DFT results

At the r²SCAN level, orthorhombic Mg2Co5CuB2 (magnesium cobalt copper boride) (Pbam) shows a total magnetic moment per atom of 0.0 Bohr magnetons per atom. According to r²SCAN, LaPaS3 (Pnma) has a computed energy band gap of 0.0 eV.